{"compound": "HfGaS", "space_group": "P4/nmm, No. 129", "method": "WC", "density of states within about 0.2 eV of the Fermi level [states/eV per atom]": 0.384}
{"compound": "SrMgAl4", "space_group": "P6/mmm", "method": "mBEEF", "density of states within about 0.2 eV of the Fermi level [states/eV per atom]": 0.399}
{"compound": "CdLaZnIn2", "space_group": "I-4m2, No. 119", "method": "DFT-r2SCAN", "density of states within about 0.2 eV of the Fermi level [states/eV per atom]": 0.266, "Drude plasma energy (mean over directions) [eV]": 4.231, "Drude plasma energy (in the basal plane) [eV]": 4.415, "Drude plasma energy (along c) [eV]": 3.837, "resistivity times mean free path, ρλ (mean over directions) [10⁻¹⁶ Ω m²]": 22.86, "resistivity times mean free path, ρλ (in the basal plane) [10⁻¹⁶ Ω m²]": 22.55}
{"compound": "NiAuTe", "space_group": "P4/nmm, No. 129", "method": "DFT (LDA)", "density of states within about 0.2 eV of the Fermi level [states/eV per atom]": 0.461}
{"compound": "Ca2Rh2Hg", "space_group": "Immm, No. 71", "system": "on the lattice of Ca2Rh2Zn", "method": "DFT-HSE06", "density of states within about 0.2 eV of the Fermi level [states/eV per atom]": 0.338}
{"compound": "FePb2", "space_group": "I4/mcm, No. 140", "method": "DFT-PBEsol", "density of states within about 0.2 eV of the Fermi level [states/eV per atom]": 0.798, "spin polarisation near the Fermi level [%]": -43.56, "shear modulus (Hill average) [GPa]": 37.10, "Young's modulus (Hill average) [GPa]": 94.25, "elastic constant C11 [GPa]": 119.7, "elastic constant C12 [GPa]": 30.56}
{"compound": "barium hexafluoroiridate(IV)", "space_group": "R-3m, No. 166", "system": "+1.5% biaxial strain in the (11-20) plane", "method": "DFT-r2SCAN", "density of states within about 0.2 eV of the Fermi level [states/eV per atom]": 0.709, "spin polarisation near the Fermi level [%]": -99.95}
{"compound": "MgVGe", "space_group": "P4/nmm, No. 129", "system": "at 2 GPa", "method": "DFT-HSE06", "density of states within about 0.2 eV of the Fermi level [states/eV per atom]": 0.431}
{"compound": "W2CSe2", "space_group": "R-3m", "method": "rev-vdW-DF2", "density of states within about 0.2 eV of the Fermi level [states/eV per atom]": 0.421}
{"compound": "TaZr2W3C3", "space_group": "P3m1, No. 156", "method": "DFT-PBEsol", "density of states within about 0.2 eV of the Fermi level [states/eV per atom]": 0.423}
{"compound": "HfIn", "space_group": "P2_1/m, No. 11", "system": "on the lattice of NbIn", "method": "rMS-RPBEl", "density of states within about 0.2 eV of the Fermi level [states/eV per atom]": 0.791, "mean Fermi velocity [10⁵ m/s]": 3.514}
{"compound": "CoPtAl5", "space_group": "Cm, No. 8", "method": "DFT-PBEsol", "density of states within about 0.2 eV of the Fermi level [states/eV per atom]": 0.407, "shear modulus (Hill average) [GPa]": 54.87, "Young's modulus (Hill average) [GPa]": 143.7, "Poisson's ratio (Hill average)": 0.310, "longitudinal speed of sound in a polycrystal [km/s]": 5.538, "transverse speed of sound in a polycrystal [km/s]": 2.909}
{"compound": "Zr2ZnGa", "space_group": "P4/mmm, No. 123", "system": "on the lattice of Zr2ZnAl", "method": "DFT (LDA)", "density of states within about 0.2 eV of the Fermi level [states/eV per atom]": 0.779, "mean Fermi velocity [10⁵ m/s]": 3.427}
{"compound": "Mg4Co", "space_group": "I4/m, No. 87", "method": "DFT-PBEsol", "density of states within about 0.2 eV of the Fermi level [states/eV per atom]": 0.396, "shear modulus (Hill average) [GPa]": 35.00, "Young's modulus (Hill average) [GPa]": 85.15, "elastic constant C11 [GPa]": 82.24, "elastic constant C12 [GPa]": 20.45, "elastic constant C13 [GPa]": 34.18}
{"compound": "PtPdAgGa", "space_group": "P4mm", "system": "on the lattice of PtPdAgAl", "method": "M06-SX", "density of states within about 0.2 eV of the Fermi level [states/eV per atom]": 0.186, "mean Fermi velocity [10⁵ m/s]": 13.18}
{"compound": "ZrTa3Al2", "space_group": "Fmm2", "method": "HISS", "density of states within about 0.2 eV of the Fermi level [states/eV per atom]": 0.368}